Calculated properties

At the r2SCAN+rVV10 level, the etch step (*O)3SiBr + HF(g) + H2O(g) → (*O)2SiBrF + *OH + H2O(g) (HF breaking the Si-O back bond, with H2O as the proton's relay) on α-cristobalite SiO2(101) slab terminated by 4.9 single Si–OH groups per nm² of surface (computational cell spanning 1.63 nm² in the surface plane) (remark: this method missed its lab check on barriers) shows an activation energy from the adsorbed state of 1.44 eV, an energy of the transition state with respect to the infinitely separated reactants of 0.04 eV and a reverse activation energy from an intermediate of 0.36 eV.

According to r2SCAN+rVV10, anatase TiO2 with 1 La for Ti and 1 Cl for O in 8 formula units (lowest arrangement found, stress-free, space group Cm) (remark: not checked against measurements; the anatase cell is partly reconstructed) has a length of the shortest cell axis of 3.740 Å, a second-longest lattice constant of 4.216 Å, a longest cell parameter of 9.897 Å, a cell volume divided by the number of formula units of 38.91 Å^3 and a largest displacement magnitude u_max from ideal positions of 1.49 Å.

At the rev-vdW-DF2 level, the reaction CH2NH* → CH2* + NH* on Al-terminated RuAl(100) (remark: not checked against measurements) shows a ΔE_rxn (species adsorbed separately) of 0.17 eV.

At the ωB97M-V//r2SCAN+rVV10 level, the reaction O-H* + Mo(MeCp)(CO)2(NO) → O-Mo(CO)2(NO)* + MeCpH (Mo(MeCp)(CO)2(NO) = dicarbonyl(methylcyclopentadienyl)(nitrosyl)molybdenum) at a full inhibitor layer of bis(dimethylamino)dimethylsilane (bound by SiMe2(NMe2)2 + H* → SiC4H12N* + C2H7N; 1.8 per nm²) on OH-terminated amorphous Al2O3 (7.2 OH nm⁻²) (cell footprint 1.11 nm²) (remark: not checked against measurements; one patch of a glass that a learned potential made; the slab has a lower form) shows an adsorbed-product state energy with respect to the isolated reactants of 1.56 eV and an energy of the separated products relative to the separated reactants of 1.27 eV.

At the TASK on r2SCAN geometries level, Sn-doped InGaZnO4 (R3m, 6.25% of In sites, 7.7×10²⁰ cm⁻³) (crystal with separate Ga and Zn layers, neutral dopants in a periodic supercell, undoped r2SCAN lattice parameters, without SOC) (remark: not checked against measurements) shows a valence-band shift ΔEv relative to the undoped crystal, aligned at the host cores of 0.006 eV, a VBM spectral weight of 100 %, a tin character of the valence band edge of 0.0 %, a conduction-band shift ΔEc relative to the undoped crystal, aligned at the host cores of -0.113 eV, a band-unfolding weight of the CBM state of 99 % and a Sn-projected weight of the conduction-band edge of 2.8 %.

At the transition-state theory on HSE06-D3(BJ)//r2SCAN+rVV10 level, the reaction O-H* + O-Hf(NEtMe)3* → (O)2Hf(NEtMe)2* + HNEtMe (later ligand exchange; following O-H* + Hf(NEtMe)4 → O-Hf(NEtMe)3* + HNEtMe; the grafted Hf is bonded to two O and one OH of the surface) on hydroxylated m-ZrO2(001) with 7.5 bridging OH groups per nm² (cell cross-section 1.07 nm² parallel to the surface) (remark: r2SCAN+rVV10 missed its lab check on barriers) shows a base-10 logarithm of the barrier-crossing rate constant in s⁻¹ at 100 °C of 8.7, a base-10 logarithm of the barrier-crossing rate constant in s⁻¹ at 200 °C of 9.6, a base-10 logarithm of the barrier-crossing rate constant in s⁻¹ at 300 °C of 10.1 and a base-10 logarithm of the barrier-crossing rate constant in s⁻¹ at 400 °C of 10.5.

According to HSE, an N dangling bond (backed by three Ga) with Se in place of the N near the interface of Al2O3 on GaN(0001) (1.3 Å into the GaN from interface 2, the N face, (000-1), of GaN against Al2O3) (remark: one site in one model; not checked against measurements) has a passivation reaction energy (negative if exothermic) exchanging atoms with trigonal Se and N2 molecules (Fermi level at mid-gap of GaN) of -1.07 eV.

According to r2SCAN on HSE06 geometries, Mg at the Zn position neighboring a Zn monovacancy in zincite (zinc(II) oxide) (charge +1, spin 3/2, about Cs symmetry, nucleus: O with 2 Zn at 1.91 Å and 1 Mg at 1.92 Å, 3.44 Å from the atom with the most spin) has a ¹⁷O quadrupolar coupling constant CQ of 2.80 MHz and an integrated spin magnetization in the atom's Voronoi volume of 0.208 electrons.

According to r2SCAN + a Boltzmann size-effect model, Os2Al3 [#139] ((111) single crystal, transport along [1-10], fully diffuse surface scattering (p = 0)) (remark: not checked against measurements; its bulk resistivity comes from a calculation that missed its lab check) has a thin-film resistivity at 295 K and 5 nm thickness of 26.0 micro-ohm cm, a thin-film resistivity at 295 K and 10 nm thickness of 18.5 micro-ohm cm and a thin-film resistivity at 295 K and 20 nm thickness of 14.3 micro-ohm cm.

According to LAK on r2SCAN geometries, the nearest metal to an H on metal at an O vacancy holding one H (charge +1) in amorphous mixed oxide of indium, gallium and zinc in the atomic proportions 3:1:1 (remark: such values missed their lab check; a learned potential made the glass) has a mean absolute ⁷¹Ga NQCC (C_Q) across 4 sites where that atom is Ga of 11.0 MHz, a minimum magnitude of C_Q(⁷¹Ga) over 4 such Ga sites of 6.8 MHz, a ⁷¹Ga nuclear quadrupole coupling constant C_Q (largest absolute value, 4 sites with Ga in that position) of 13.7 MHz and a SD (1σ) of absolute ⁷¹Ga C_Q values (4 Ga sites) of 3.1 MHz.

At the r2SCAN ΔSCF on r2SCAN+rVV10 geometries level, a surface N atom (bonded to 2 H and Si, and to Mo of the adsorbate; 0.1 Å below the adsorbate-free surface's top heavy atom; N-Si 1.77 Å, N-adsorbate Mo 2.59 Å) beside intact adsorbed MoO2Cl2 on (NH2 + H)/Si(100)-(2×1) (one pair per dimer, all NH2 on one side of the row) (areal coverage of 0.85 per square nanometer) (remark: its lab check passed, but had no case like this; at best metastable, as a reacted form is lower) shows a binding energy Eb of the nitrogen 1s level with respect to the vacuum level of the surface without adsorbates (calibrated to one measured line) of 402.54 eV.

At the B2GP-PLYP-D3(BJ)//ωB97X-D3(BJ) level, the formation of the SiFBr⁺/H⁻ ion pair in electron collisions with free SiHFBr molecules (remark: not checked against measurements) shows a 0 K thermochemical threshold energy of 11.13 eV.

According to PBEsol (partly with r2SCAN force constants) + T-matrix and Boltzmann transport, Gd at the In position in zinc-blende indium(III) phosphide [#216] (BTE-RTA at 300 K, neutral defect density of 1e20 cm^-3) (remark: the same calculation in r2SCAN missed its lab check) has a phonon frequency f_50 at 50% of the accumulated κph of 1.1 THz and a phonon mean free path Λ corresponding to a normalized cumulative thermal conductivity of 50% of 190 nm.

At the LAK with a full core hole on r2SCAN geometries level, a random O atom in amorphous InGaZnO4 of low density (5.53 g/cm³) (defect-free) (remark: such values missed their lab check; a learned potential made the glass) shows a 1σ(E_centroid) for O K-edge XAS over 32 sites of 0.18 eV, a mean O K-edge absorption centroid energy of the 4 O atoms bonded to 2 In and 1 Ga (window 528–548 eV, broadening 1 eV, energy scale calibrated to the measured peak of ZnO) of 538.45 eV, an O K-edge XAS centroid (528–548 eV, 1 eV broadening, calibrated to the measured ZnO peak, averaged over the 3 O sites bonded to 2 In, 1 Ga and 1 Zn) of 538.37 eV, a mean O K-edge absorption centroid energy of the 3 O atoms bonded to 2 In and 2 Zn (window 528–548 eV, broadening 1 eV, energy scale calibrated to the measured peak of ZnO) of 538.26 eV, an O K-edge XAS centroid (528–548 eV, 1 eV broadening, calibrated to the measured ZnO peak, averaged over the 8 O sites bonded to 1 In, 1 Ga and 1 Zn) of 538.51 eV and an O K-edge XAS centroid (528–548 eV, 1 eV broadening, calibrated to the measured ZnO peak, averaged over the 3 O sites bonded to 1 In, 1 Ga and 2 Zn) of 538.63 eV.

At the optB88-vdW//rev-vdW-DF2 level, dissociation of adsorbed SiHF3 into adsorbed SiHF2 and an adsorbed F atom on Ni-terminated δ-Ni2Si(100) (axes b < a < c) (remark: not checked against measurements) shows a ΔE_rxn (species adsorbed separately) of 0.21 eV.

According to ωB97X-D3(BJ), gaseous ZnCl(OMe)⁺ (doublet, cation of: chloro(methoxo)zinc) has a R_Zn–Cl of 2.041 Å, a R_Zn–O of 1.906 Å and a Cl–Zn–O angle of 179 deg.

According to ωB97M-V//ωB97X-D3(BJ), the gas-phase protolysis WF6 + HI → WF5I + HF (remark: this method missed its lab check on transition metals' reaction enthalpies) has a ΔrH(298 K) of 69.9 kJ/mol, a ΔGr at 1 bar and 100 °C of 65.5 kJ/mol, a ΔGr at 1 bar and 200 °C of 64.5 kJ/mol, a ΔGr at 1 bar and 300 °C of 63.6 kJ/mol and a ΔGr at 1 bar and 400 °C of 62.6 kJ/mol.

At the RPBE//r2SCAN+rVV10 level, H2 adsorbed on a full inhibitor layer of ethanol (bound by EtOH → C2H5O* + ½ H2; 5.9 per nm²) on clean molybdenum (110) surface (cell footprint 1.54 nm²) (remark: r2SCAN+rVV10 missed its lab check on layers' densities and losses; the reference surface relaxed to a lower form) shows a molecular E_ads, negative for exothermic adsorption of 0.03 eV.

At the DFT-LDA level, Y,Ga-codoped polar orthorhombic (Pca2_1) ZrO2 with Y on 3.12% and Ga on 3.12% of the cation sites and compensating vacancies on 1.56% of the O sites (zero external stress, one Zr30YGaO63 SQS supercell, one domain, index 1 for the long axis and 3 for the polar axis, pointing along P relative to fluorite) (remark: not checked against measurements) shows an elastic stiffness C44 of 73 GPa, an elastic stiffness C55 of 75 GPa and an elastic stiffness C66 of 113 GPa.

According to r2SCAN+rVV10, a bilayer of WSSe (S-W-Se from the bottom) sliding from AbA BaB to AbA CbC stacking (sites lettered from the bottom, anions in capitals) has a cell parameter a (kept at the isolated-layer value) of 3.237 Å.

At the r²SCAN level, a Zn atom (bonded to 3 O; to 4 O without the defect; 3.28 Å from the defect) at interstitial H (charge -1; as a hydroxyl; nearest metals Ga at 2.5 Å, Zn at 2.8 Å, In at 2.9 Å, Ga at 3.0 Å and Zn at 3.3 Å) in amorphous mixed oxide of indium, gallium and zinc in the atomic proportions 1:1:2 (remark: such values missed their lab check; a learned potential made the glass; metals trap two of the electrons, and in HSE06 such forms are almost never as stable as charge +1; includes a lasting rearrangement of the glass) shows a nuclear quadrupole coupling constant C_Q of ⁶⁷Zn of 21.9 MHz and a η (EFG) of 0.44.

According to HSE06 (partly with r2SCAN force constants) + T-matrix and Boltzmann transport, N at the O position in monoclinic hafnia (orientation average for 1×10²⁰ defects per cm³ of charge -1 on 3-coordinated O sites, excluding phonon scattering by free carriers) (remark: the same calculation in r2SCAN missed its lab check on dopants that give free carriers; the host's anharmonic force constants fit less well than usual) has a κ_lat at 300 K with the defects modeled as pure mass disorder of 13.1 W/(m·K).

According to rev-vdW-DF2, the reaction AlH(acac)* → AlH* + acac* on Rh(111) (acac: acetylacetonate) (remark: this method puts whole depositions too far uphill) has a ΔE_rxn (species adsorbed separately) of 1.44 eV.

According to r2SCAN+rVV10, layer-doped t-ZrO2 (P42/nmc, Al cation fraction 12.5%, adjacent cation planes parallel to the polar phase's ac plane filled in succession, charge compensated by vacancies on 3.12% of the O sublattice) (no applied stress or strain, modeled with a Zr28Al4O62 cell) (remark: this method missed its lab check) has a mean static relative permittivity at constant strain of 35.1, an ε_min^S (static, smallest principal value) of 22.8, an intermediate principal static κ at fixed strain of 37.8 and a largest principal static dielectric constant at fixed strain of 44.7.

According to DD-RSH-CAM, Ti at the B position in Al7BN8 [#8] (alloy with an ordered atomic arrangement) (remark: less sure for a partly filled d or f shell; this method missed its lab check) has a trap level Et − Ev (1+/0) of 3.41 eV, a trap depth Ec − Et (1+/0) of 2.51 eV, a trap level Et − Ev (0/1−) of 4.81 eV and a trap depth Ec − Et (0/1−) of 1.11 eV.

According to B3LYP-D4/C-PCM, the second transition state in the aqueous cleavage of the B-O bond of BF2-OSi(OH)3 (a cluster model of borosilicate glass) by HF with H3O⁺ (3 further explicit waters, etchant at 1 mol/L, its parts already together, associative path; at this point: H transfer) has an interatomic distance r(B-O) for the bond to the departing group of 1.495 Å and an absolute value of the imaginary frequency of 454 1/cm.

According to HSE06 on r2SCAN+rVV10 geometries, Ca-Ta co-doped wurtzite GaN with 33.3% Ca and 16.7% Ta on the cation sites (0 GPa, one Ga24Ca16Ta8N48 quasirandom supercell, spatially uniform +P to −P switching through P6_3/mmc) (remark: not checked against measurements) has an energy barrier to polarisation reversal, ΔEb of 121.8 meV per formula unit.

According to DFT-LDA, wurtzite-structure Al0.67Sc0.33N with 12.5% of its cation sites occupied by La (stress-free, Al26Sc16La6N48 SQS supercell, one configuration) (remark: the same calculation in r2SCAN+rVV10 missed its lab check) has an electromechanical coupling coefficient k_t² of 17.5 %.

According to RPBE//r2SCAN+rVV10, the reaction Mg* + CO(g) → Mg(CO)* at a top Mg atom (originally bonded to 5 F) on MgF2 surface with (110) orientation (simulation cell with a 1.58 nm² cross-section parallel to the surface) (remark: not checked against measurements) has a ligand uptake energy (negative = exothermic) of -0.20 eV.

At the r2SCAN-D4//PBE0-D3(BJ) level, the gas-phase reaction CuCp(NMe3) → CuCp + NMe3 (remark: this method missed its lab check) shows a BDE at 298 K of 171.0 kJ/mol.

At the r2SCAN+rVV10 level, Hf(NMe2)4 adsorbed on diamond(100)-(2×1), with one H on each dimer atom (undissociated, 0.99 molecules/nm²) shows a minimum nonbonded H(ads)···H(surf) distance of 2.15 Å and a maximum adsorption-induced Hf–N bond length change of 0.011 Å.

According to harmonic transition-state theory on RPBE//rev-vdW-DF2, the BN(a) → B(a) + N(a) dissociation step on the Al-terminated Al3Ti(110) facet (remark: the surface itself rearranges) has a log10 of the reverse reaction rate per site in s⁻¹ at unit coverages and 300 °C of 9.4.